Mg2NiSi (P63/mmc)
functional: DFT-r2SCAN
bulk modulus B: 84 GPa